Computed values

Formula; System; Functional; Remark; Result
SiH₂I₂* → SiH₂I* + I* on F-precovered, Si-terminated tetragonal MoSi₂(112) (14.5 F/nm²); A = 1.24 nm²; harmonic transition-state theory on rev-vdW-DF2; "this method missed its lab check on clean surfaces' barriers; the surface itself rearranges; an adsorbed state may be short-lived; the layer has a lower arrangement that the search missed; the layer rearranges into a higher form than its reference, and a lower one may exist; may include a further rebuilding of the surface; only an estimate, as no saddle converged"; "log10 of the forward rate constant in s⁻¹ (200 °C) -37.3; log10 of the forward rate constant in s⁻¹ (300 °C) -28.7; log10 of the forward rate constant in s⁻¹ (400 °C) -22.7"
splitting of Ru(CO)₄* into Ru(CO)₃* and CO* on the (0001) face of ruthenium with preadsorbed oxygen at 5.9 × 10¹⁴ cm⁻²; A = 1.02 nm²; harmonic transition-state theory on optB88-vdW//rev-vdW-DF2; "the same calculation in rev-vdW-DF2 missed its lab check on clean surfaces' barriers; the layer rearranges into a higher form than its reference, and a lower one may exist; may be too fast, as any rise to the separated fragments isn't counted"; "log10 of the forward rate constant in s⁻¹ (200 °C) 10.5; log10 of the forward rate constant in s⁻¹ (300 °C) 10.9; log10 of the forward rate constant in s⁻¹ (400 °C) 11.1; log10 of the reaction probability per collision from the gas (300 °C, if the layer doesn't block it) 0.0"
reaction Ti(C6H6)2* → Ti(cyclo[CCHCHCHCHCH])(C6H6)* + H* on Si-terminated C54-TiSi2(111) precovered with 8.8 Si per nm²; A = 1.82 nm²; harmonic transition-state theory on r²SCAN+rVV10//rev-vdW-DF2; "the same calculation in rev-vdW-DF2 missed its lab check on clean surfaces' barriers; the search may have missed a lower arrangement of the layer; may be too fast, as any rise to the separated fragments isn't counted"; "log10 of the forward rate constant in s⁻¹ (200 °C) 1.0; log10 of the forward rate constant in s⁻¹ (300 °C) 3.1; log10 of the forward rate constant in s⁻¹ (400 °C) 4.5; log10 of the reaction probability per collision from the gas (300 °C) 0.0"
dissociation of adsorbed AlI₃ into adsorbed AlI₂ and I on Al/Rh-terminated RhAl(110) with 11.9 preadsorbed F atoms per nm²; A = 1.01 nm²; harmonic transition-state theory on rev-vdW-DF2; "this method missed its lab check on clean surfaces' barriers; the surface itself rearranges; the layer rearranges into a lower form than its reference; an adsorbed state may be short-lived; it may split as it lands; the layer has a lower arrangement that the search missed; the saddle has no imaginary mode on a rigid slab; counts from the reactant's rearranged layer; may include a further rebuilding of the surface; may be too fast, as any rise to the separated fragments isn't counted"; "log10 of the forward rate constant in s⁻¹ (200 °C) 11.6; log10 of the forward rate constant in s⁻¹ (300 °C) 11.8; log10 of the forward rate constant in s⁻¹ (400 °C) 11.9"